Simulation summary

(10-10) Ge3Te2Se surface (P3m1, #156), half a layer of GeSe termination above GeTe, from the bulk band edges
functional: HSE06
ionization energy: 4.73 eV